W3Ge4 (space group I4/mmm, No. 139) | rev-vdW-DF2 (remark: doubtful: it includes the strain energy of another functional's geometry) | formation energy from the elements: 0.07 eV/atom
Hf2Ag5 (space group I4/mmm, No. 139) | DFT-LDA | formation energy from the elements: -0.05 eV/atom
Hf3TiP4 (space group P-3m1, No. 164) | r2SCAN meta-GGA | formation energy from the elements: -1.40 eV/atom
CrGaBr2F (space group P4/mmm, No. 123), spins ferromagnetic | r2SCAN meta-GGA (remark: doubtful: it includes the strain energy of another functional's geometry) | formation energy from the elements: -1.36 eV/atom
Sn2Cd3S3Se2 (space group Imm2) | vdW-DF2 (remark: doubtful: it includes the strain energy of another functional's geometry) | formation energy from the elements: -0.62 eV/atom
InGa2BAs4 (space group P-4m2, No. 115) | LAK (remark: doubtful: it includes the strain energy of another functional's geometry) | formation energy from the elements: -0.17 eV/atom
CsVAs2S7 (space group C2, No. 5) | HSE06 hybrid DFT (remark: doubtful: it includes the strain energy of another functional's geometry) | formation energy from the elements: -0.57 eV/atom
La2IrRu2Ni (space group C2/m, No. 12) | GGA-PBEsol | formation energy from the elements: -0.34 eV/atom
Hf4Pt3Pd (space group Pm, No. 6) | r2SCAN+rVV10 | formation energy from the elements: -1.09 eV/atom
MgCu2SiS4 (space group I-42m, No. 121) | N12 | formation energy from the elements: -0.66 eV/atom
AuAlSnSe4 (space group I-4, No. 82) | HSE06 hybrid DFT | formation energy from the elements: -0.52 eV/atom
Co3Ni2 (space group P-3m1) | BEEF-vdW (remark: doubtful: it includes the strain energy of another functional's geometry) | formation energy from the elements: 0.03 eV/atom
NiAgRu3 (space group Cm, No. 8) | MACE-MPA-0 (machine-learned potential) | formation energy from the elements: 0.32 eV/atom
ZrTaSTe3 (space group P3m1, No. 156) | r2SCAN meta-GGA (remark: doubtful: it includes the strain energy of another functional's geometry) | formation energy from the elements: -0.83 eV/atom
La2PO2 (space group I4/mmm, No. 139) | r2SCAN meta-GGA | formation energy from the elements: -2.87 eV/atom
BaRh2O6 (space group P-31m, No. 162) | SevenNet-0 (machine-learned potential) | formation energy from the elements: -1.19 eV/atom
cubic perovskite TlNiF3 (space group Pm-3m, No. 221) | HSE06 hybrid DFT (remark: not the ground state) | formation energy from the elements: -2.19 eV/atom
Mo3Si5Ge (space group C2, No. 5) | GGA-PBEsol | formation energy from the elements: -0.50 eV/atom
Ge2SnSi3C6 (space group P1, No. 1) | r2SCAN meta-GGA | formation energy from the elements: 0.50 eV/atom
Fe4CoSb4 (space group I4/m, No. 87) | MACE-MPA-0 (machine-learned potential) | formation energy from the elements: 0.03 eV/atom
BaZr4O9 (space group Pmmn, No. 59) | GGA-PBEsol | formation energy from the elements: -3.41 eV/atom
TiTa3 (space group Fm-3m, No. 225) | HSE06 hybrid DFT | formation energy from the elements: 0.07 eV/atom
AlTaNb2W4 (space group C2/m) | PET-OMat-S (machine-learned potential) | formation energy from the elements: -0.02 eV/atom
Hg2Sn2AsSb3 (space group Amm2, No. 38) | MS-PBEl (remark: doubtful: it includes the strain energy of another functional's geometry) | formation energy from the elements: 0.03 eV/atom